First-principles data

Tl5Br4I (I4/mmm), (110) surface, 6.6 Å film by GGA-PBEsol → surface energy 0.07 J/m²
Pt3Cu2Al3 (P4mm), Cd substituting for Cu (next to 8 Al and 4 Pt), 1 in 8 by r²SCAN → DOS within ~0.4 eV of EF 0.352 states/eV per atom
L10 VIr (P4/mmm) by r2SCAN+SOC → DOS within ~0.4 eV of EF 1.047 states/eV per atom
TcSrO₃ (C2/m, no. 12), substitutional Ga impurity at the Tc site, 1/6 substitution by r²SCAN → substitution energy E_sub 1.78 eV
RbK2Bi (P-6m2) by PET-MAD-S 1.6 (machine-learned potential) (remark: without LO-TO splitting) → highest phonon wavenumber at q = 0 (without LO–TO splitting) 119 1/cm
LiZn2AlO4 (I-42m), Pb_Al, substitution level 1/5 by HSE → theoretical E_LUMO − E_HOMO 0.929 eV, net μ_spin per cell 1 Bohr magnetons, largest atomic spin magnetic moment 0.172 Bohr magnetons
Co6NiPd (Pmm2) by HSE (remark: doubtful: the cells may be in different spin or electronic states, so their differences needn't come from the stated change) → DOS within ~0.4 eV of EF 0.319 states/eV per atom, spin polarization near the Fermi level -31.21 %, largest atomic spin magnetic moment 2.067 Bohr magnetons
Cu2SiSeTe2 (Cmc21) by TASK → hole effective mass (harmonic mean over directions) 0.544 m0
ZnWO4 (P2/c), Ag_Zn, substitution level 1/4 by DD-RSH-CAM → theoretical E_LUMO − E_HOMO 3.038 eV, net μ_spin per cell 1 Bohr magnetons, largest atomic spin magnetic moment 0.651 Bohr magnetons
Zr10Si7 (P-31m), Sn_Si (6-fold site), substitution level 1/21 by GGA-PBEsol → substitution energy E_sub 1.88 eV
Au2Cu3 (P4/m) by GGA-PBEsol → DOS within ~0.4 eV of EF 0.275 states/eV per atom
CmAs(001) slab (Fm-3m), 11.6 Å thick by LDA (remark: doubtful) → workfunction 4.08 eV
Au8Sn (I4/mmm) by PET-OMat-S (machine-learned potential) → elastic stiffness constant C44 4.76 GPa, Voigt-Reuss-Hill Poisson ratio ν_VRH 0.474, polycrystalline longitudinal elastic wave velocity vl 2.720 km/s, shear sound speed (polycrystalline) 0.608 km/s, θD from the mean sound velocity 78.06 K
MgAgCl3 (P21/m), V_Ag⁰, 40-site supercell by HSE → theoretical largest gap near EF 4.081 eV, theoretical E_LUMO − E_HOMO 0.100 eV, largest atomic spin magnetic moment 0.103 Bohr magnetons
CaCu2Al(11-20) slab (R3m), 10.4 Å thick by HSE12s → workfunction 3.68 eV
HfTiB4(100) slab (I-4m2), 9.5 Å thick by HSE03 → theoretical electronic band gap 0.00 eV
InAlCl6 (C2), sheet, 1 layer by rVV10 → cleavage energy 0.22 J/m²
Y2RhGa3(10-10) slab (P63/mmc), 9.4 Å thick by HSE → workfunction 3.10 eV
CrRu2Co (P4/mmm), Ru_Cr⁰, 32-site supercell by r²SCAN (remark: doubtful) → average outward breathing displacement of the defect's nearest neighbours 0.001 Å, maximum change in position of a host atom 0.018 Å
Ag3Te2(001) slab (P-421m), 15.4 Å thick by r2SCAN+SOC → DOS within ~0.2 eV of EF 0.640 states/eV per atom
La6Ru2Zn (C2/m) by WC → DOS within ~0.4 eV of EF 1.010 states/eV per atom
Ru8GeSi7 (P4/mmm), V_Si⁰ (site 4 of 5), 32-atom cell, chemical potentials of the pure elements by GGA-PBEsol → defect formation enthalpy ΔHf 1.90 eV
LaYZnAl (F-43m), Al_Y⁰, 32-atom cell, chemical potentials of the pure elements by LDA → defect formation enthalpy ΔHf 0.73 eV
IrRh4, (110) thin film, ~8 Å slab cut parallel to the {210} planes of the cubic parent structure by LDA → DOS within ~0.2 eV of EF 1.369 states/eV per atom